Calculated properties

monoclinic K₂ThAu₂Te₄ in No. 12 by DFT-HSE06 -> formation energy -1.00 eV per atom
monoclinic Mg₆Te₅Se in No. 12 by DFT-r2SCAN -> formation energy -1.05 eV per atom